First-principles data

CoHfSi in Pnma, No. 62, Cd substitutional on Hf (CdHf), 1 out of 8 by hybrid DFT (HSE06) → density of electronic states g(E) within roughly 0.4 eV on either side of the Fermi level 0.397 states/eV per atom
AsGa$_{7}$P$_{6}$ in Cm, No. 8, Sb substitutional on P (SbP) (site 1 of 6), 1 out of 12 by DFT (LDA) (remark: doubtful: it includes the strain energy of another functional's geometry) → substitution energy E$_{sub}$ 0.83 eV
Ba2WMoO8 in I-4, Cl substituting for O (next to 1 W), 1 in 16 by DFT (PBEsol) (remark: doubtful: differences from other cells or methods may come from unequal k-meshes, smearings or other settings) → maximum local spin moment 0.228 μ_B
Al$_{5}$Co$_{2}$ in P6$_{3}$/mmc, No. 194, Ru substitutional on Al (RuAl) (next to 6 Al and 6 Co), 1 out of 20 by DFT (PBEsol) → density of electronic states g(E) within roughly 0.4 eV on either side of the Fermi level 0.480 states/eV per atom